First-principles data

r2SCAN predicts that O interstitial in amorphous InGaZnO4 (cooling rate 3 K/ps) (at a site where it rests at charge 0 as a peroxide ion, with O bonded to Ga at 1.98 Å, In at 2.39 Å, In at 2.48 Å, and O bonded to Zn at 2.09 Å, Zn at 2.12 Å, Ga at 2.13 Å) (remark: a learned potential made the glass; not checked against measurements, and a related check on crystals missed; a single hole may be bound too weakly; one site in one model; includes a lasting rearrangement of the glass) has a (2-/1-) thermodynamic transition level below the conduction band edge of 0.87 eV and a (2-/1-) thermodynamic transition level above the valence band edge of 0.67 eV.